compound & space group & system & theory & result \\
\hline
Al3BiAsSb & P3m1, #156 & (11-20) face, d_slab = 6.4 Å & hybrid DFT (HSE06) & calculated band gap 0.64 eV \\
YCrO4 & I41/a & (001) surface, 5.6 Å film & DFT-PBEsol & E_vac − E_F 4.86 eV \\
Pt2Pd2Te7S & Pm & middle pair & DFT-PBEsol & DOS within ~0.4 eV of E_F 0.436 states/eV per atom; pairwise interaction energy ΔE_int (positive = repulsive) -0.006 eV \\
HfSnSe4 & P2/m & - & DFT (LDA) & DOS within ~0.2 eV of E_F 0.252 states/eV per atom \\